Computed values

- Au₇Ag₃ (C2/m, #12): r²SCAN near-Fermi-level density of states (DOS, window half-width ≈ 0.4 eV) 0.257 states/eV per atom
- Ag2ZrCl6 (R-3), (0001) surface, 17.5 Å film: HSE12s calculated band gap 4.15 eV
- BaSbSe₂F (P2₁/c, #14): PBEsol+D3(BJ) (remark: doubtful: it includes the strain energy of another functional's geometry) E_form -1.72 eV atom⁻¹
- Hf₃TiC₂N₂ (C2/m, #12), neutral point defect V_Hf (site 4 of 4), 48-atom cell: r2SCAN+SOC near-Fermi-level density of states (DOS, window half-width ≈ 0.4 eV) 0.245 states/eV per atom
- Hf₃Ti₂S₂Se₈ (C2/m, #12): rVV10 E_form -1.27 eV atom⁻¹
- Ca₄BiTe₂Br (I4/mmm, #139), point defect As_Bi, 1 in 5: SevenNet-0 (machine-learned potential) substitution energy E_sub -1.15 eV
- TaNi₄Ga(100) surface (C2/m, #12), 4.2 Å film: optB88-vdW vacuum work function 4.43 eV
- TaCo3 (I4/mmm), (100) surface, 7.2 Å film: HSE12s (remark: doubtful) vacuum work function 4.18 eV